{"formula": "Sr3AlO4F", "sg": "I4/mcm", "case": "(112) surface, ending in half a plane of Sr4O2 over 2 O, from the bulk band edges", "xc": "DFT-r2SCAN", "electron affinity [eV]": -2.1}
{"formula": "C28H28Br2Cd2N4O10", "sg": "P-1", "case": "(101) surface, ending in O over H", "xc": "r2SCAN+rVV10", "outer atoms move out from slab middle (O) [Å]": -0.01}
{"formula": "alpha-quartz GeO2", "sg": "P3121", "case": "Al on Ge's site next to Hf on Ge's site", "xc": "PBE0", "remark": "the host may rearrange around Al_Ge–Hf_Ge(+1)", "transition level above valence band (+1/0) [eV]": 0.86}
{"formula": "TmOI (thulium oxyiodide)", "sg": "#129", "xc": "DFT-HSE06", "remark": "4f levels left out", "calculated layer band gap [eV]": 4.35}
{"formula": "Rb2Nb6VCl18 (01-12) surface", "sg": "#148", "case": "Rb termination above Cl, from the bulk band edges", "xc": "DFT-HSE06", "electron affinity [eV]": 3.0}
{"formula": "cubic ZIS", "case": "vacancy on the S sublattice, under the most favorable growth conditions for the defect", "xc": "r2SCAN with HSE06 band edges", "remark": "further charges may be stable", "formation energy with Fermi level in mid gap [eV]": 0.58}
{"formula": "RbSbS2", "sg": "#2", "case": "F at the S position, 2i site at (0.33, 0.98, 0.37)", "xc": "r2SCAN+rVV10 with HSE06 band edges", "zero phonon line (hole capture at charge -1) [eV]": 1.46, "relaxation energy (hole capture at charge -1) [eV]": 0.51, "mean phonon energy (hole capture at charge -1) [meV]": 21, "lower bound on the Huang Rhys factor (hole capture at charge -1)": 24.6, "classical barrier to nonradiative capture (hole capture at charge -1) [eV]": 0.45, "emission peak if radiative (hole capture at charge -1) [eV]": 0.95}
{"formula": "Nb3Se5Cl7 (100) surface", "sg": "#11", "case": "2 Cl termination above Se, Nb and Se2Cl", "xc": "r2SCAN+rVV10", "outer atoms move out from slab middle (Cl) [Å]": 0.04}
{"formula": "ZnPdF6", "sg": "#148", "case": "Cl at the F position", "xc": "DFT-HSE06", "transition level above valence band (+1/0) [eV]": 0.87, "transition level below conduction band (+1/0) [eV]": 3.00}
{"formula": "LaMg4Co", "sg": "Pmma", "case": "(001) surface, ending in Co over 2 Mg", "xc": "DFT-r2SCAN", "work function [eV]": 3.6}
{"formula": "Fe5Al6", "sg": "#71", "case": "neutral vacancy on the Al sublattice, lattice site 8l, (x, y, z) = (0, 0.28, 0.16), aluminum-rich environment", "xc": "DFT-r2SCAN", "remark": "ends as Fe on Al's site beside a vacancy of Fe", "unrelaxed formation energy [eV]": 2.49, "change of net moment [μB]": 1.4}
{"formula": "Ti2Ni2GaSb", "sg": "I-42d", "case": "(001) surface, ending in Ti over GaSb, from the bulk band edges", "xc": "DFT-HSE06", "electron affinity [eV]": 3.9}
{"formula": "Mg2CdSe3 (33-1) surface", "sg": "#9", "case": "Mg2CdSe3 termination above Mg2CdSe3, from the bulk band edges", "xc": "r2SCAN+rVV10", "ionization potential [eV]": 6.4}
{"formula": "CaAl4O7 (CA2)", "sg": "#15", "case": "Li at the Ca position", "xc": "DD-RSH-CAM", "transition level above valence band (0/-1) [eV]": 2.51, "transition level below conduction band (0/-1) [eV]": 5.77}
{"formula": "CdZnS2", "sg": "#115", "case": "Li at the Zn position", "xc": "DD-RSH-CAM", "remark": "further charges may be stable", "transition level above valence band (+1/-1) [eV]": 0.52, "transition level below conduction band (+1/-1) [eV]": 2.63}
{"formula": "CaPdCl6", "sg": "#163", "xc": "r2SCAN+rVV10", "nearest neighbours (Pd–Cl) [Å]": 2.34, "nearest neighbours (Ca–Cl) [Å]": 2.71}
{"formula": "Y3NbO7 (-112) surface", "sg": "#2", "case": "O termination above O and O", "xc": "DFT-r2SCAN", "filled surface states above valence top [eV]": 0.27, "tensile surface stress averaged over directions [N/m]": 3.0}
{"formula": "Bi4Cu4S9", "sg": "#62", "case": "interstitial H", "xc": "DFT-HSE06", "transition level above valence band (+1/-1) [eV]": 1.28, "transition level below conduction band (+1/-1) [eV]": 0.27}
{"formula": "alpha-triphosphorus pentanitride", "sg": "#15", "case": "O at the N position, at (0.13, 0.36, 0.19), Wyckoff 8f, μi from equilibrium with the crystal's decomposition phases", "xc": "r2SCAN with HSE06 band edges", "formation energy with Fermi level at valence band top (charge +1) [eV]": -1.30, "formation energy with Fermi level at valence band top (charge 0) [eV]": 2.15, "formation energy with Fermi level at valence band top (charge -1) [eV]": 4.94}
{"formula": "Sc2Rh5GaB2 (110) surface", "sg": "#127", "case": "2 Ga termination above ScRh2", "xc": "DFT-r2SCAN", "work function [eV]": 4.0}
{"formula": "Cu3MgFe2O8", "sg": "#166", "xc": "DFT-r2SCAN", "site moments (Cu) [μB]": -0.80, "site moments (Fe) [μB]": 3.49}
{"formula": "L12 TaRh3 (110) surface", "sg": "#221", "case": "TaRh termination above 2 Rh and, on the other side, 2 Rh termination above TaRh", "xc": "DFT-r2SCAN", "mean surface energy [J/m²]": 2.84, "mean tensile surface stress averaged over directions [N/m]": 1.8}
{"formula": "wolframite indium tantalate", "sg": "#13", "case": "Mg at the In position", "xc": "r2SCAN with HSE06 band edges", "remark": "further charges may be stable", "transition level above valence band (0/-1) [eV]": 1.04, "transition level below conduction band (0/-1) [eV]": 4.26}
{"formula": "NdMoO4Br", "sg": "#2", "case": "vacancy on the Br sublattice, 2i site at (0.24, 0.03, 0.48)", "xc": "DD-RSH-CAM", "remark": "further charges may be stable; 4f levels left out", "transition level above valence band (+1/0) [eV]": 2.82, "transition level below conduction band (+1/0) [eV]": 1.48}